DFT results

With PBEsol, we obtain for the (100) surface of CuV2O6 (P-1) (13.8 Å film) a γ_surf of 0.45 J/m2. Calculations on the (11-20) surface of Na3N (P6/mmm) (8.9 Å film) with RPBE+D3 (remark: doubtful: it includes the strain energy of another functional's geometry) yield a γ_surf of 0.56 J/m2. Calculations on the rhombohedral ordered Cd0.2Hg0.8Te (11-20) surface (R3m) (9.2 Å slab) with PET-MAD-S 1.6+D3(BJ) (machine-learned potential) yield a γ_surf of 0.31 J/m2. Calculations on the (111) surface plane of cubic Co (cobalt) (Fm-3m) (4.1 Å slab) with PET-OMat-S (machine-learned potential) yield a γ_surf of 2.03 J/m2. In the lab, Co (Fm-3m) shows a mean surface energy of 2.282 J/m² (high temperature, near melting point). With PBE, we obtain for the hcp ruthenium (0001) surface (8.6 Å slab) a γ_surf of 2.70 J/m2. Calculations on the trigonal IrPtAl3 (11-20) surface (P3m1) (8.4 Å slab) with MACE-MPA-0 (machine-learned potential) yield a γ_surf of 1.46 J/m2. Calculations on the trigonal ordered Ga0.5Al0.5N (11-20) surface (P3m1) (7.9 Å slab) with PBEsol yield a γ_surf of 2.13 J/m2. Calculations on the monoclinic ordered Si1.5Ge0.5C (100) surface (C2) (10.2 Å slab) with PW91 (remark: doubtful: it includes the strain energy of another functional's geometry) yield a γ_surf of 0.83 J/m2. With PBE, we obtain for the tetragonal Zr2Ni2In (100) surface (P4/mbm) (7.2 Å slab) a γ_surf of 1.85 J/m2. Calculations on the t-hafnium oxide (100) surface (3.6 Å slab) with rev-vdW-DF2 (remark: doubtful: it includes the strain energy of another functional's geometry) yield a γ_surf of 1.20 J/m2. With SevenNet-0 (machine-learned potential), we obtain for the monoclinic ordered Hf0.5Ti0.5Si (010) surface (P2_1/m) (7.4 Å slab) a γ_surf of 1.89 J/m2. With PBEsol, we obtain for the orthorhombic VWSi4 (010) surface (Cmmm) (15.6 Å slab) a γ_surf of 2.59 J/m2. Calculations on the WC-type vanadium nitride (11-20) surface (9.5 Å slab) with PBEsol yield a γ_surf of 3.66 J/m2. With PET-OMAD-S (machine-learned potential), we obtain for the trigonal InSc2N3 (10-10) surface (P-3m1) (8.4 Å slab) a γ_surf of 2.90 J/m2. With PET-OMAD-S+D3(BJ) (machine-learned potential), we obtain for the (100) surface of Sc5InN6 (C2/m) (6.8 Å film) a γ_surf of 1.97 J/m2. With r2SCAN, we obtain for the orthorhombic LaGaSb2 (110) surface (C222_1) (4.3 Å slab) (remark: doubtful: it includes the strain energy of another functional's geometry) a γ_surf of 0.78 J/m2. With PET-OMat-S (machine-learned potential), we obtain for the (11-20) surface of Na5Cl4Br (R-3m) (8.0 Å film) a γ_surf of 0.29 J/m2. With PBE, we obtain for the (0001) surface plane of low quartz (silica) (5.5 Å slab) (remark: doubtful: it includes the strain energy of another functional's geometry) a γ_surf of 2.21 J/m2. In experiments on SiO2 (quartz, P3121), the mean surface energy is 0.78 J/m² (powder). With PBEsol, we obtain for the hexagonal TiPdGe (10-10) surface (P-62m) (9.6 Å slab) (remark: doubtful: it includes the strain energy of another functional's geometry) a γ_surf of 2.00 J/m2. With LAK, we obtain for the monoclinic Al2InGa3Sb6 (010) surface (Cm) (6.6 Å slab) (remark: doubtful: it includes the strain energy of another functional's geometry) a γ_surf of 0.60 J/m2. Calculations on the marcasite iron ditelluride (010) surface (9.4 Å slab) with PBE (remark: doubtful) yield a γ_surf of 0.85 J/m2. Calculations on the rhombohedral CdZnNBr (11-20) surface (R3m) (3.5 Å slab) with SCAN (remark: doubtful: it includes the strain energy of another functional's geometry) yield a γ_surf of 0.41 J/m2. Calculations on the orthorhombic ordered W0.75Mo0.25 (010) surface (Immm) (9.0 Å slab) with EAM (force field) yield a γ_surf of 2.46 J/m2. Calculations on the hcp yttrium (0001) surface (8.4 Å slab) with PBEsol yield a γ_surf of 1.09 J/m2. With PET-OMat-S (machine-learned potential), we obtain for the orthorhombic Pb2SnSe2Te (100) surface (Imm2) (6.5 Å slab) a γ_surf of 0.45 J/m2. Calculations on the tetragonal HfWO4 (101) surface (P4/mmm) (5.7 Å slab) with LDA (remark: doubtful: it includes the strain energy of another functional's geometry) yield a γ_surf of 1.36 J/m2. With PBEsol, we obtain for the trigonal ordered Mg0.5Cd0.5Se (11-20) surface (P3m1) (6.5 Å slab) a γ_surf of 0.45 J/m2. With PET-MAD-S 1.6 (machine-learned potential), we obtain for the (11-20) surface plane of yuanjiangite (AuSn) (8.6 Å slab) a γ_surf of 0.76 J/m2. Calculations on the orthorhombic Na2Mg2SbAs (110) surface (Pmma) (4.5 Å slab) with LDA (remark: doubtful: it includes the strain energy of another functional's geometry) yield a γ_surf of 0.57 J/m2. Calculations on the B2 MgLa (110) surface (Pm-3m) (8.4 Å slab) with r2SCAN (remark: doubtful: it includes the strain energy of another functional's geometry) yield a γ_surf of 0.83 J/m2. With PBE, we obtain for the orthorhombic Mn2FeSn (100) surface (Ama2) (4.3 Å slab) (remark: doubtful) a γ_surf of 1.32 J/m2. With MEAM (force field), we obtain for the monoclinic CrFe4 (100) surface (C2/m) (11.4 Å slab) a γ_surf of 2.43 J/m2.